Calculated properties

C12H8AgN3O3S (P-1, #2) / r2SCAN+rVV10 / nearest neighbours (C–H): 1.08 Å / nearest neighbours (O–N): 1.25 Å / nearest neighbours (C–N): 1.31 Å / nearest neighbours (C–C): 1.38 Å / nearest neighbours (C–S): 1.72 Å / nearest neighbours (Ag–N): 2.19 Å
ytterbium cobalt germanide (Yb3Co4Ge13) (Pm-3n, #223) / r2SCAN meta-GGA / nearest neighbours (Co–Ge): 2.38 Å / nearest neighbours (Ge–Ge): 2.65 Å / nearest neighbours (Yb–Ge): 3.06 Å
C14H12ClNO2 (P-1) / r2SCAN+rVV10 / nearest neighbours (C–Cl): 1.74 Å
lead tin sulfide (Pb2Sn3S8) (C2/m, #12) / r2SCAN+rVV10 / nearest neighbours (Sn–S): 2.52 Å / nearest neighbours (Pb–S): 2.83 Å
SrZn2Ga5 (Immm) / r2SCAN meta-GGA / nearest neighbours (Zn–Ga): 2.50 Å / nearest neighbours (Sr–Zn): 3.35 Å
Sr2PdPtAl4 (Amm2) / r2SCAN meta-GGA / nearest neighbours (Pt–Al): 2.54 Å / nearest neighbours (Pd–Al): 2.56 Å / nearest neighbours (Sr–Pd): 3.08 Å / nearest neighbours (Sr–Pt): 3.09 Å
Pd4La2Si3P (P4mm, #99) / r2SCAN meta-GGA / nearest neighbours (Si–P): 2.33 Å / nearest neighbours (Si–Si): 2.40 Å / nearest neighbours (Pd–Si): 2.46 Å / nearest neighbours (La–P): 3.19 Å / nearest neighbours (La–Si): 3.23 Å
La3Pd2Au9 intermetallic (Immm, #71) / r2SCAN meta-GGA / nearest neighbours (Au–Au): 2.72 Å / nearest neighbours (Pd–Au): 2.84 Å / nearest neighbours (La–Pd): 3.04 Å / nearest neighbours (La–Au): 3.19 Å